- ordered Sn0.25Si0.75C [R3m]: GGA-PBE a-axis lattice constant 3.222 Å, length of lattice vector c 31.77 Å, density ρ 4.379 g/cc, average nearest-neighbor distance ⟨dNN⟩ 1.913 Å, shortest interatomic distance d_min 1.850 Å
- Cd3SSe2 [P-3m1], (11-20)-oriented surface, d_slab = 5.9 Å: PET-MAD-S 1.6 (machine-learned potential) E_surf 0.75 J/m²